According to DFT-r2SCAN, Tb<sub>6</sub>PdSe<sub>5</sub> (terbium palladium selenide) (C2/m) has a G-modulus of 44 GPa and a Young's modulus of 111 GPa.

According to HSE06+D3, VSCl (C2/m) has a V/N of 19.1 Å3/atom.

At the r2SCAN+rVV10 level, scandium tellurate (Sc<sub>2</sub>TeO<sub>6</sub>) (P321) shows a formation energy of -2.76 eV per atom.

According to TASK, GaAlSe<sub>3</sub> (gallium aluminum selenide) (Cc) has a calculated energy difference ΔE<sub>g</sub> between the smallest direct and fundamental band gaps in TASK of 0.17 eV.